Crystal, Space group, Case, Theory, Remark, "E − E(R3m order, 29% unlike pairs) [meV/atom]"
Sn3Si4Ge7, "R3m, no. 160", "R3m-ordered, unlike-pair fraction 14%", LAK, -, -1.204
Al5P2AsSb2, R3m, R3m order with 43% unlike pairs, HSE06 hybrid DFT, -, 1.724
In7P4As3, "R3m, no. 160", "R3m-ordered, unlike-pair fraction 14%", DFT (PBEsol), -, -0.143
MgPb3SnTe5, R3m, R3m order with 7% unlike pairs, GAM, doubtful: it includes the strain energy of another functional's geometry, 3.828